Calculations on LiNpS4Y (Imma, No. 74) with r2SCAN+rVV10 yield a net magnetic moment μ of 0.00 Bohr magnetons per atom.
With r2SCAN, we obtain for Ca6O8Sb (Fm-3m, No. 225) a zz component of the Ca electric-field-gradient tensor in its principal axis system of 2.28 ×10²¹ V/m², an asymmetry parameter of the electric field gradient at Ca of 0.52, a Ca quadrupolar coupling magnitude of 2.25 MHz, a highest ν_NQR(Ca) of 0.469 MHz and a zz component of the Sb electric-field-gradient tensor in its principal axis system of 0.00 ×10²¹ V/m².
With r2SCAN, we obtain for Zr2Pd4In3 (P-3m1) a zz component of the Zr electric-field-gradient tensor in its principal axis system of 1.01 ×10²¹ V/m², an asymmetry parameter of the electric field gradient at Zr of 0.00, a Zr quadrupolar coupling magnitude of 4.28 MHz and a highest ν_NQR(Zr) of 1.29 MHz.
With r2SCAN, we obtain for MnFeCoGe (F-43m) a plasma frequency ω_p of 6.01 eV, a Fermi velocity v_F (rms) of 4.50 ×10⁵ m/s, a product of electrical resistivity ρ and carrier mean free path λ of 7.56 ×10⁻¹⁶ Ω m² and a transport spin polarization P_t of 62 %.
With r2SCAN, we obtain for BaO8Si2U (Cmcm, No. 63) a mean net atomic charge of Ba from Bader analysis of 1.72 e, a mean net atomic charge of U from Bader analysis of 3.07 e, a mean net atomic charge of Si from Bader analysis of 3.35 e and a mean net atomic charge of O from Bader analysis of -1.44 e.
With r2SCAN, we obtain for CrGeMnRh (F-43m, No. 216) a formation energy per atom of -0.35 eV/atom.
Calculations on AgBr2F4Pt (C2/m, No. 12) with r2SCAN yield an energy width ΔE of the hyperbolic window of 1.14 eV and an average interband ε₂ between 800 and 2500 nm of 1.9.
Calculations on Co3Ga2V3 (R3m, No. 160) with r2SCAN yield a formation energy per atom of -0.24 eV/atom.
Calculations on ordered Hg0.5Cd0.5Te (P-4m2, No. 115) with r2SCAN+rVV10 yield an ab-plane effective electron mass of 0.038 m₀ and an electron effective mass along the c axis of 0.040 m₀.
Calculations on In2PPd6 (P-62m, No. 189) with r2SCAN yield an unscreened Drude plasma frequency ħω_p of 4.67 eV, a lowest bare plasma energy over all polarisations of 4.26 eV, a solar absorptance α_s (opaque) of 42 %, a luminous transmittance T_lum for a 10 nm thin film of 21 %, an energy width ΔE of the hyperbolic window of 0.00 eV and an average interband ε₂ between 800 and 2500 nm of 23.
With r2SCAN shifted to the HSE06 gap, we obtain for Ca2UO5 (P21/c) a direct absorption edge (α = 1 μm⁻¹) of 4.57 eV, a theoretical optical absorption onset relative to E_g of 0.52 eV, a direct absorption edge (α = 10 μm⁻¹) of 4.90 eV, a 589 nm absorption coefficient due to k-conserving transitions of 0.00 per μm and an ideal solar conversion efficiency of a 0.5 micron thick PV cell without phonon-assisted absorption of 0.0 %.
With r2SCAN, we obtain for N3Zr4 (C2/m, No. 12) a plasma frequency ω_p of 3.97 eV, a Fermi velocity v_F (rms) of 4.83 ×10⁵ m/s, a product of electrical resistivity ρ and carrier mean free path λ of 15.9 ×10⁻¹⁶ Ω m², a minimum unscreened plasma frequency of 3.29 eV, a largest principal plasma frequency of 4.32 eV and a resistivity–mean free path product along the best axis of 13.1 ×10⁻¹⁶ Ω m².